Calculated properties

When Cd3HgSn4Se4 [P3m1] is calculated with HSE06 (remark: doubtful: this method may have relaxed the cell to another structure than the given one), the calculated band gap is 0.74 eV.
When In$_{3}$AlSb$_{2}$As$_{2}$ [No. 25] is calculated with r2SCAN (remark: doubtful: the gap is so narrow that the bands may be inverted), the m$_{h}$* (harmonic average over directions) is 0.062 m0.
When ordered AlP$_{0.5}$As$_{0.5}$ [No. 115] is calculated with LDA, the calculated band gap is 1.10 eV.
When Ag2LiAsTe4 [I-4] is calculated with PBEsol, the single-crystal elastic constant C44 is 5.35 GPa, the highest Γ-point phonon frequency of the simulation cell is 355.4 1/cm, the polycrystalline Poisson's ratio ν (Hill average) is 0.414, the longitudinal wave speed c$_{L}$ in a polycrystal is 2.828 km/s, the v$_{t}$ (polycrystal) is 1.084 km/s and the Debye temperature from elastic wave velocities is 118.0 K.
We ran LDA on Heusler TaNi$_{2}$Ga and found that its mean density of states in a window of roughly ±0.2 eV centred on E$_{F}$ is 0.529 states/eV per atom and its mean carrier speed at the Fermi energy is 3.784 10⁵ m/s.
When the cadmium platinum tin oxide CdPtSn$_{2}$O$_{6}$ [No. 65] (at 1.5 GPa) is calculated with PBEsol, the average volume per atom is 12.5 Å3/atom.
When Mg$_{3}$Ru intermetallic [No. 194] is calculated with MACE-MPA-0 (machine-learned potential), the average volume per atom is 17.5 Å3/atom.
We ran PBEsol on the cobalt lead fluoride CoPbF$_{6}$ [No. 148] and found that its incompressibility is 9 GPa.
When ZnPbSSe [No. 187] is calculated with rVV10, the calculated lowest direct bandgap is 0.279 eV.
We ran PET-OMAD-S (machine-learned potential) on Cs2AgAs [Cmcm] (+3% biaxial strain in the (001) plane) and found that its energy difference ΔE with respect to the unstrained lattice is 6.452 meV/atom and its mean in-plane stress σ$_{∥}$ (positive = tensile) is 0.926 GPa.
When ordered Sn$_{0.5}$Si$_{0.5}$O$_{2}$ [No. 65] (ε_[001] = +2%, uniaxial) is calculated with PET-OMat-S (machine-learned potential), the mean phonon thermal conductivity κ$_{ph}$ at a temperature of 300 K is 15.10 W/m·K and the Tr(κ$_{L}$)/3 at room temperature with zero isotopic mass variance is 15.54 W/m·K.
When Ba$_{2}$MgSe$_{2}$I$_{2}$ [No. 139] is calculated with r2SCAN, the lowest Γ-point phonon frequency excluding acoustic modes (imaginary reported as negative) is 43.03 1/cm, the direction-averaged optical dielectric constant is 4.541, the n$_{avg}$ (long-wavelength limit, mean over directions) is 2.131 and the optical anisotropy Δn (n$_{e}$ − n$_{o}$) is -0.020.
We ran HSE06 on CdZn$_{3}$S$_{3}$Te [No. 156] (ε_[1-100] = +1.5%, uniaxial) and found that its calculated band gap is 1.09 eV.
We ran r2SCAN on Ga5N3Sb2 [R3m] and found that its mean density of states in a window of roughly ±0.2 eV centred on E$_{F}$ is 0.213 states/eV per atom.
When Cu$_{2}$HgSiSTe$_{2}$Se [No. 8] is calculated with PBEsol (remark: without LO-TO splitting), the top zone-centre optical mode is 440 1/cm.
We ran LDA on SnSeS [No. 10] (remark: doubtful: it includes the strain energy of another functional's geometry) and found that its E$_{form}$ is -0.42 eV/atom.